Simulation summary

ZnScY (P4/nmm, no. 129), (001) surface plane / DFT (r2SCAN) (remark: on (001), with the saddle 0.08 eV below the gas) / dissociative adsorption barrier of gas-phase NH3 (r2SCAN) 0.00 eV
TlAs (C2/m, no. 12), (60-1) surface plane / RPBE / surface energy γ 0.0 J/m^2
NdBrF2 (R-3m, no. 166) / DD-r2SCANH (remark: 4f levels left out) / computed energy gap 7.8 eV
MoVFeO7 (P-1, no. 2) / r2SCANh / computed smallest direct band-gap energy E_g,dir 3.30 eV / ρ_calc 3.68 g/cm^3 / E_compound − E_competing phases -1 meV per atom
Cu8Mg4Ge4NTe15 (Cm), (311) surface / DFT (r2SCAN) / surface energy γ 0.4 J/m^2
Ga2SiTe (I-42d) / the study of doping limits (r2SCAN, against HSE06's band edges) / E_F − E_V at the p-type doping limit 0.06 eV / n-type doping limit below the CBM 0.49 eV
TaLiO2 (P6_3/mmc, no. 194) / r2SCAN+U / volume 9 Å^3/atom
AlAgMg2 (Cmcm, no. 63), (001) surface plane / DFT (r2SCAN) / surface energy γ 0.8 J/m^2
Fe6Co (R-3m), (0001) surface / DFT (r2SCAN) / surface energy γ 2.8 J/m^2
Nb5ZrC4 (C2/m, no. 12), native C interstitial / DFT-LDA / interstitial carbon binding energy 2.01 eV / lattice volume expansion due to a single carbon interstitial 2.6 Å3 / change in total magnetization of the cell upon insertion of one C atom 0.00 μ_B
ZnPrSbO (P4/nmm, no. 129), (102) surface plane / r2SCAN+rVV10 / surface energy γ 0.8 J/m^2
ScMg11Zn (C2/m) / DFT (r2SCAN) / volume 22 Å^3/atom